DFT results

[r²SCAN (Freysoldt)] isolated tin in 2-nm-thick HfO2 atop 1.3-nm-thick SiO2: binding energy = 0.000 eV, log10 of the threshold voltage shift in mV = -0.710, log₁₀ J_G (A cm⁻²) = -2.92, common logarithm of the RTN level in µV = 1.92